Calculated properties

When TiTa (#11) is calculated with r²SCAN, the avg. Bader vol. (Ti) is 13.5 Å^3 and the avg. Bader vol. (Ta) is 21.7 Å^3.
We ran r2SCAN+U on LaAgMgFeO6 (Pc) and found that its avg. Bader vol. (Ag) is 13.8 Å^3, its avg. Bader vol. (La) is 17.4 Å^3, its avg. Bader vol. (Mg) is 5.2 Å^3, its avg. Bader vol. (Fe) is 7.0 Å^3 and its avg. Bader vol. (O) is 12.8 Å^3.